Calculated properties

formula & system & theory & remark & result \\
\hline
gaseous Ru(CO)4(PH3)⁻ & doublet, in loosely held pieces, anion of: tetracarbonyl(phosphine)ruthenium & ωB97X-D3(BJ) & - & Hirshfeld charge on Ru 0.07 e; unpaired spin population on ruthenium from Hirshfeld analysis 0.29 \\
gaseous Hf(O)H & name: hydridooxohafnium & binary-encounter-Bethe (BEB) theory on G0W0 levels//ωB97X-D3(BJ) & not checked against measurements & electron-impact ionisation rate coefficient for Maxwellian electrons at kT = 2 eV 6.2e-16 m³/s; electron-impact ionisation rate coefficient for Maxwellian electrons at kT = 3 eV 3.5e-15 m³/s; electron-impact ionisation rate coefficient for Maxwellian electrons at kT = 5 eV 1.7e-14 m³/s; electron-impact ionisation rate coefficient for Maxwellian electrons at kT = 10 eV 6.8e-14 m³/s \\
subsurface O_i beneath Ni/Si-terminated NiSi(010) & axes b < a < c, the most weakly bound atom of an adsorbed layer of 10.4 O atoms/nm² (6 per cell), with the others left on the surface, most stable site up to 2.15 Å deep & rev-vdW-DF2 & this method missed its lab check on pure metals; a whole plane shifted sideways, so it may depend on the slab's size; metastable, as a structure with another adatom moved lies lower & energy difference ΔE with respect to O at the surface adsorption site 1.35 eV \\
the intermediate in the aqueous cleavage of the Si-C bond of Si(OH)3-CH2F (a cluster model of a low-k film, as made or after a plasma) by F⁻ & 3 further explicit waters, etchant at 1 mol/L, associative path; at this point: adduct & ωB97M-V/SMD//B3LYP-D4 & - & Wiberg bond index of the Si–C bond to the leaving group 0.71; IAO partial charge of the central Si 1.81 e; net atomic charge of the leaving C from IAO population analysis -0.38 e; WBI of the newly formed Si–F bond 0.43 \\
O-vacancy defect near the interface between Al2O3 and Si(001) & 5.3 Å into the amorphous Al2O3 from interface 2, the lower (001) face of Si against Al2O3, at a site bonded to 3 Al & HSE & one site in one model; this method missed its lab check & isotropic Al-27 hyperfine coupling constant of the atom with the largest spin density, charge state +1 1283.5 MHz \\
Li/P co-substituted AlN in the layered hexagonal phase, kept flat, with cation-site fractions of 12.5% and 12.5%, respectively & stress-free, one quasi-random Al36Li6P6N48 cell & r²SCAN+rVV10 & - & effective coordination number (ECN) of N 4.0; d_mean(N), bond length 1.883 Å \\
isolated slab with 6 metal-atom layers built from bulk P21/c ZrO2 in the (-111) orientation & bare, doped with 1 Al for Zr and 1 F for O per 44 Å² cell, dopants in the middle layers & one-shot HSE06 on r²SCAN+rVV10 orbitals and geometries & not checked against measurements; the k-mesh can miss a band edge & surface ionization potential on the side where the vacuum level lies higher 7.62 eV; ionization energy of the surface with the lower vacuum level 7.58 eV; EA (higher-vacuum-level surface) 2.46 eV; electron affinity (EA) on the lower-vacuum-level side 2.42 eV; theoretical electronic band gap (counting any surface states) 5.16 eV \\
Si4O5N2 on (001)-oriented Si & Si atom (bonded to 1 O at 1.68 Å and 3 Si at 2.32 to 2.36 Å; bonded to the added O; 1.0 Å into the Si from the interface) at a Si dangling bond (backed by three Si, a centre of the Pb family) with added OH (charge 0; 0.7 Å into the Si from the interface) in a stack & PBEsol ΔSCF on HSE06 geometries & atoms' shifts narrowly missed their lab check; one small model of the interface; the frozen core made Si's shifts 12% too large in test molecules & Si 2p BE shift vs. the same atom without the defect 0.63 eV; initial-state contribution to the Si 2p core-level shift relative to the same atom without the defect 0.52 eV; screening part of the defect-induced Si 2p core-level shift (same atom, with vs. without the defect) 0.11 eV \\